Computed values

With r2SCAN, we obtain for Hf2GeN (P63/mmc) an energy of formation of -1.2 eV/atom.
Calculations on chalcopyrite MgSnAs2 with r2SCANh yield a computed band gap of 1.4 eV.
With r2SCAN, we obtain for Sr8MgMn3Ge8O4S24 (I-4) a bulk modulus of 46 GPa.
Calculations on Zr2AsTe2 (R-3m) with LDA yield a net moment of 0.0 μB/atom.
With r2SCAN, we obtain for the (010) surface of KBiW2O8 (C2/c) an ionization energy of 5.3 eV.
With r2SCAN+rVV10, we obtain for Gd6WO12 (R-3) a largest atomic moment of 6.82 μB, a magnetisation of 0.00 T and a lead of parallel spins over the best other order of -5 meV per magnetic atom.
With r2SCAN, we obtain for RbCdGeAs2 (P-1) a net moment of 0.0 μB/atom.
With HSE06, we obtain for Be2GeSiN4 (I-4) a computed least direct gap of 4.83 eV and a computed band gap with spin-orbit coupling of 4.70 eV.
With the study of doping limits (r2SCAN+rVV10, against HSE06's band edges), we obtain for KCuHfTe3 (Cmcm) a p-type doping limit above the valence-band top of -0.75 eV and a n-type doping limit below the conduction-band bottom of 0.04 eV.
With r2SCAN, we obtain for the (31-3) surface of Mn2Pd5Au5 (C2/m) an adsorption energy of H by r2SCAN of -0.336 eV, an adsorption energy of CO by r2SCAN of -1.35 eV and an adsorption energy of H less that of CO by r2SCAN of 1.01 eV.
Calculations on Ba4Ir2O9 (P321) with r2SCAN yield a volume of 17 Å³/atom.
Calculations on the tungsten tetraboride (20-21) surface (P63/mmc) with r2SCAN+rVV10 yield a surface energy of 3.4 J/m2.
Calculations on double perovskite Sr2LaBiO6 with an optimally tuned hybrid (PBE-based, with a spin-orbit correction) yield a computed excess of the least direct gap over the band gap, by the optimally tuned hybrid of 0.43 eV.
Calculations on LiYZn17 (R3m) with r2SCAN yield a shear modulus of 45 GPa and a Young's modulus of 116 GPa.
Calculations on Ruddlesden–Popper Ba3Zr2O7 with r2SCAN yield a density of 6.08 g/cm³, an energy above competing phases of -1 meV/atom and a cohesive energy of 6.59 eV/atom.
With r2SCAN, we obtain for CdZnGe2Sb4 (I-4) a bulk modulus of 50 GPa.
With HSE06, we obtain for InAsTe3 (P21/m) a computed band gap of 0.3 eV.
With r2SCAN, we obtain for Sc2Ni4Ga3 (Cmce) a density of 6.95 g/cm³, an energy above competing phases of 40 meV/atom, a cohesive energy of 4.47 eV/atom and a states at Fermi level of 0.54 per eV per atom.
With r2SCAN+rVV10, we obtain for CaSn3S4 (Cm) a bulk modulus of 38 GPa.
Calculations on Ti8CN7 (Fm-3m) with r2SCAN yield a surface energy of the lowest termination of the easiest face at the N-rich limit of 1.47 J/m² and a work function of the lowest termination of the easiest face at the N-rich limit of 2.73 eV.
With r2SCAN, we obtain for Mg3RuO6 (R-3) an energy of formation of -2.1 eV/atom.
Calculations on Sr3WN4 (Pmn21) with r2SCAN yield a bulk modulus of 77 GPa.
With r2SCAN, we obtain for interstitial Cu in TaV2C2 (R-3m) a change of the cell's net moment with one Cu atom added of 0.00 μB.
Calculations on the scandium(II) oxide (1 0 1) surface (Pmmn) with r2SCAN yield a work function of 3.2 eV.